Calculated properties

N(CH$_{3}$)$_{2}$ adsorbed on the Si-terminated (112) surface of tetragonal MoSi$_{2}$ precovered with Si at 15.7 nm⁻², slab area 1.65 × 10⁻¹⁴ cm² per cell / RPBE//rev-vdW-DF2 (remark: the same calculation in rev-vdW-DF2 missed its lab check on clean surfaces; the surface itself rearranges; the layer rearranges into a lower form than its reference; the search may have missed a lower arrangement of the layer; the layer is metastable; the clean surface's cell may differ in width) / change in adsorption energy from the clean surface (positive if weaker): -0.26 eV
an isolated pair of neutral Y and Rh atoms, lowest electronic state found, relative to the separate atoms / scalar-relativistic CCSD(T) (remark: not checked against measurements) / interaction energy (1 Å apart): 183.6 eV / interaction energy (1.1 Å apart): 109.9 eV / interaction energy (1.2 Å apart): 65.48 eV / interaction energy (1.3 Å apart): 38.01 eV / interaction energy (1.8 Å apart): -3.000 eV / interaction energy (2 Å apart): -4.911 eV
In9 Ni13 (space group No. 12), r2SCAN-optimized geometry with lattice parameters b < c < a / HSE06 / product ρλ of resistivity and mean free path (constant mean free path, from the conductivity's mean over directions): 16.6 ×10⁻¹⁶ Ω m²
amorphous In-Ga-Zn-O (In:Ga:Zn = 1:1:2), O atom (bonded to 2 In and 1 Ga; 3.22 Å from the defect) at an O vacancy (charge 0; the missing O was bonded to 1 In, 1 Ga and 2 Zn; nearest metals In at 1.5 Å, Zn at 2.2 Å, Zn at 2.3 Å, Ga at 2.7 Å and Zn at 3.5 Å) / LAK on r²SCAN geometries (remark: such values missed their lab check; a learned potential made the glass) / quadrupole coupling C_Q of ¹⁷O: -4.09 MHz
clean (110)-oriented tungsten surface, one impact of a neutral 25 eV Ar atom, incident along the normal, aimed at a point 0.1 Å from the middle of the widest gap between the top atoms, on a line that passes 1.57 Å from W at the top and 1.73 Å from W at the top, slab at 0 K / r²SCAN molecular dynamics (remark: not checked against measurements; one trajectory, not a mean) / kinetic energy of the reflected Ar: 4.79 eV / share of its energy that the reflected Ar keeps: 19.2 % / exit angle of the reflected Ar (from the normal): 6 degrees / scattering angle of the reflected Ar (from its incident direction): 174 degrees
amorphous In-Ga-Zn oxide (In:Ga:Zn = 3:1:1), O atom (bonded to 4 In; 2.66 Å from the defect) at an O vacancy holding one H (charge -1; as H on metal; the missing O was bonded to 3 In; nearest metals In at 1.8 Å, In at 1.9 Å, In at 2.1 Å, Ga at 3.5 Å and In at 3.7 Å) / r2SCAN (remark: not checked against measurements; a learned potential made the glass; it may ionize in a larger cell; metals trap two of the electrons, and in HSE06 such forms are almost never as stable as charge +1; without the cell's charged background, about 0.2 eV higher per unit of positive charge; with the core hole its sign may differ) / initial-state O 1s binding-energy shift (relative to its element's mean in the defect-free film): 0.02 eV / initial-state O 1s binding-energy shift (relative to the same atom without the defect): 0.05 eV
bare (111)-oriented copper surface, C atom (bonded to 3 H and Ga) of intact adsorbed GaMe, areal coverage of 1.14 per square nanometer / PBEsol ΔSCF on r²SCAN+rVV10 geometries (remark: not checked against measurements; the hole is probably overscreened in this small cell) / core-level C 1s binding-energy shift (relative to C bonded to 3 H and Ga in gaseous GaMe, after adding the adsorbate-free surface's work function): -0.53 eV
polar orthorhombic (Pca21) Hf0.5Zr0.5O2 with Y on 6.25% of the cation sites and F on 3.12% of the anion sites, stress-free, one quasi-random Hf15Zr15Y2O62F2 cell / r²SCAN+rVV10 / mean Bader charge of Y: 2.26 e / mean Bader charge of Hf: 2.73 e / mean Bader charge of Zr: 2.69 e / mean Bader charge of O: -1.36 e / mean Bader charge of F: -0.82 e
zinc-blende gallium arsenide, B$_{Ga}$–O$_{As}$ pair, charge +1, atom: B with 1 O at 1.32 Å and 2 As at 2.15 Å, part of the defect / HSE06 ΔSCF on r²SCAN geometries (remark: such values missed their lab check, which had only other elements; one k-point can split like atoms by about 0.3 eV) / core-level B 1s binding-energy shift (relative to B on Ga's site at charge 0): 0.95 eV
freestanding (010)-oriented nonpolar Pbcn Hf$_{0.5}$Zr$_{0.5}$O$_{2}$ thin film with a thickness of 6 cation layers, indices defined for lattice constants 4.9, 5.7, 5.2 Å, hafnium and zirconium occupying alternate planes, nothing adsorbed / PBEsol on r²SCAN+rVV10 geometries (remark: not checked against measurements) / surface energy (mean of both faces): 1.32 J/m2 / energy relative to the bulk monoclinic (P21/c) phase: 501.1 meV per cation / energy of the crystal that it was cut from relative to the bulk monoclinic (P21/c) phase: 146.2 meV per cation / magnitude of the difference between its faces' vacuum levels: 0.30 eV
reaction TiBr4* + Al* → TiBr3* + AlBr* on Al-terminated γ-TiAl(110) / rev-vdW-DF2 (remark: this method missed its lab check) / activation barrier from the separately adsorbed reactants: 0.08 eV
gas-phase reaction Pt(C5Me5)Me3 → PtMe3 + C5Me5 / a collision-limit estimate on ωB97M(2)//PBE0-D3(BJ) (remark: not checked against measurements; far from the other functionals) / log10 of an upper bound on the high-pressure rate constant in s⁻¹ (200 °C): -17.8 / log10 of an upper bound on the high-pressure rate constant in s⁻¹ (300 °C): -11.0 / log10 of an upper bound on the high-pressure rate constant in s⁻¹ (400 °C): -6.2
gas-phase dissociative ionization e⁻ + GaMe(iBu) → Ga(iBu)⁺ + CH3 + 2 e⁻ / ωB97M-V//ωB97X-D3(BJ) (remark: not checked against measurements) / thermochemical threshold energy at 0 K: 8.63 eV
HfO$_{2}$ (amorphous, bare surface), reaction [C4H9S]* + MoO2Cl2 → Cl* + [C4H9S]MoO2Cl at a full inhibitor layer of butanethiol (bound by BuSH → C4H9S* + H*; 0.8 per nm²), lateral cell area 1.19 nm², under 10 Pa of gas / transition-state theory on optB88-vdW//r²SCAN+rVV10 (remark: not checked against measurements; an unconfirmed saddle; one patch of a glass that a learned potential made; with estimated vibrations) / Arrhenius activation energy of the reaction from the adsorbed state (400 °C): 1.29 eV / log10 of the rate constant of the reaction from the adsorbed state in s⁻¹ (400 °C): 3.6 / log10 of the reaction probability per collision (400 °C): 0.0
elementary step RuCl(CO)$_{3}$* + * → RuCl(CO)$_{2}$* + CO* on Al-terminated RuAl(100) / optB88-vdW//rev-vdW-DF2 (remark: the same calculation in rev-vdW-DF2 missed its lab check; the saddle has no imaginary mode on a rigid slab) / activation barrier from the adsorbed reactant: 0.53 eV
gaseous Ag(CNMe), name: (methyl isocyanide)silver / ωB97M-V without VV10//ωB97X-D3(BJ) (remark: not checked against measurements) / mean static electronic polarizability: 16.4 Å³